First-principles data

Crystal, Symmetry, Theory, Remark, Bulk modulus [GPa]
Nb5W4, I4/mmm, PBEsol, -, 237
orthorhombic Ti5MoMn6, Immm, r2SCAN, -, 210
orthorhombic Zr3CrO, Cmcm, r2SCAN, -, 155
triclinic Ba2SbAs3P2, P1, PET-OMAD-S (machine-learned potential), -, 38
Mo3WPt8, Immm, EAM (force field), -, 205
hexagonal Sc4InGaN2, P-6m2, SevenNet-l3i5 (machine-learned potential), -, 106
TiAuAl2, P4/mmm, HISS, -, 142
orthorhombic Ba2Cu2SO3, Fmmm, SevenNet-0 (machine-learned potential), -, 80
TaZn3, P63/mmc, PBEsol, -, 147
tetragonal Zr4NbPd3, P4/mmm, PBEsol, -, 146
HfNb2Si2, P4/mbm, PBEsol, -, 190
monoclinic Hg7Se2Te5, Cm, PET-OMAD-S (machine-learned potential), -, 42
tetragonal MgAgCu, P4/nmm, PET-MAD-S 1.6 (machine-learned potential), -, 73
Ba3CaS4, Cmmm, PBEsol, -, 49
monoclinic Mn2TiS4, C2/m, r2SCAN, doubtful, 60
triclinic Bi4Sb2Se4S2Te3, P-1, PET-OMat-S+D3(BJ) (machine-learned potential), -, 35
rhombohedral SrMg2Rh, R3m, PET-MAD-S 1.6 (machine-learned potential), -, 39
tetragonal YZn2Al2, I4/mmm, HSE06, -, 83
rhombohedral Fe4CoGa2, R-3m, PET-OMat-S (machine-learned potential), -, 144
tetragonal Sc4ZrNi5, P4/mmm, PBEsol, -, 119
tetragonal Co4ZnGa3, P4/mmm, PET-OMat-S (machine-learned potential), -, 170
rhombohedral V3N2, R-3c, PBEsol, -, 304
Sc2HfSiO7, Cm, MACE-MPA-0 (machine-learned potential), -, 121
rhombohedral Co4Pd2Ni, R3m, EAM (force field), -, 173